First-principles data

At the GLLB-SC level, monoclinic In2GaP3 (space group Cm) (-1% biaxial strain parallel to (001)) shows an electron band mass of 0.12 m_e.
At the DFT (PBEsol) level, SnNb2O6 (space group R3) shows an electron band mass of 4.58 m_e.
At the DFT (PBEsol) level, hexagonal Sc2BiAlO6 (space group P-6m2) shows an electron band mass of 0.68 m_e.
At the r²SCAN+rVV10 level, trigonal Ga5AlSb6 (space group P3m1) shows an electron band mass of 0.03 m_e.
According to DFT (LDA), tetragonal Mg2CdHg2Te5 (space group I-4m2) (-1.5% biaxial strain parallel to (110)) has an electron band mass of 0.06 m_e.
At the DFT (PBEsol) level, Li2TaNbO6 (space group R3) (at 4.5 GPa) (remark: doubtful: the result may have an error that comes from the set-up or the analysis) shows an electron band mass of 1.32 m_e.
According to DFT (LDA), tetragonal Rb2SnCl6 (space group P4/mnc) has an electron band mass of 0.60 m_e.
Experimentally, InGaZnO4 (amorphous) has an electron mass of 0.34 m_e. At the r²SCAN+rVV10 level, rhombohedral InGaZnO4 (space group R3m) shows an electron band mass of 0.22 m_e.
At the DFT (PBEsol) level, rhombohedral Sc3BiO6 (space group R3) (uniaxial strain ε = +1% along [0001]) shows an electron band mass of 1.32 m_e.
At the DFT (PBE) level, trigonal SnMoTeO8 (space group P3m1) shows an electron band mass of 0.48 m_e.
At the GLLB-SC level, rhombohedral TlYS2 (space group R-3m) shows an electron band mass of 0.96 m_e.
At the DFT (PBEsol) level, rhombohedral Cd2Zn3S5 (space group R3m) (+1.2% biaxial strain parallel to (0001)) shows an electron band mass of 0.14 m_e.